transition-state theory on r2SCAN+rVV10 run on otherwise H-covered Si(110), reaction PH3(g) → PH2* + H* (dissociative adsorption) at two bonded surface atoms (bare Si and bare Si), 1.25 nm² cell (remark: this method missed its lab check on barriers) finished: log10 of the number of barrier crossings per second per free site from the gas at 1 Torr, 800 °C = 4.5, log10 of the number of barrier crossings per second per free site from the gas at 1 Torr, 1000 °C = 4.2, log10 of the surface reaction rate constant in s⁻¹, starting from the adsorbed state, at 400 °C = 9.0, log10 of the surface reaction rate constant in s⁻¹, starting from the adsorbed state, at 600 °C = 9.9, log10 of the surface reaction rate constant in s⁻¹, starting from the adsorbed state, at 800 °C = 10.4, log10 of the surface reaction rate constant in s⁻¹, starting from the adsorbed state, at 1000 °C = 10.8